a fit to the RPA's screening (on r2SCAN's bands) predicts that hexagonal InGaO3 [P63/mmc] has an inverse screening radius of 1.44 Å⁻¹.

a fit to the RPA's screening (on r2SCAN's bands) predicts that N3 P1 Zn2 [Cmc2_1] has an inverse screening radius of 1.47 Å⁻¹.

a fit to the RPA's screening (on r2SCAN's bands) predicts that SrTeO4 [Pbcn] has an inverse screening radius of 1.37 Å⁻¹.

a fit to the RPA's screening (on r2SCAN's bands) gives Cd1 S3 Zn2 [Cmc2_1] an inverse screening radius of 1.27 Å⁻¹.